Task: estimate the SevenNet-l3i5 (machine-learned potential) result for MnFeNi6 in P4/mmm.
Answer: shear modulus (VRH average) 74.77 GPa, VRH Young's modulus 196.9 GPa, elastic tensor component C11 236.8 GPa, elastic tensor component C12 151.2 GPa, elastic tensor component C13 149.3 GPa and elastic tensor component C33 242.2 GPa

Task: estimate the PET-MAD-S 1.6 (machine-learned potential) result for Mo5Ta4 in I4/mmm.
Answer: shear modulus (VRH average) 78.67 GPa, VRH Young's modulus 204.6 GPa, elastic tensor component C11 277.6 GPa, elastic tensor component C12 130.2 GPa, elastic tensor component C13 107.0 GPa and elastic tensor component C33 292.2 GPa

Task: estimate the SevenNet-l3i5 (machine-learned potential) result for CrV11 in Cmmm.
Answer: shear modulus (VRH average) 49.70 GPa, VRH Young's modulus 136.8 GPa, isotropic Poisson ratio (VRH) 0.376, polycrystalline longitudinal elastic wave velocity vl 6.258 km s⁻¹, aggregate shear-wave velocity VS 2.786 km s⁻¹ and Debye temperature from elastic wave velocities 395.7 K

Task: estimate the EAM (force field) result for TaTiW2 in F-43m.
Answer: shear modulus (VRH average) 93.62 GPa, VRH Young's modulus 243.7 GPa, elastic tensor component C11 294.0 GPa, elastic tensor component C12 159.7 GPa, elastic tensor component C44 117.0 GPa and isotropic Poisson ratio (VRH) 0.301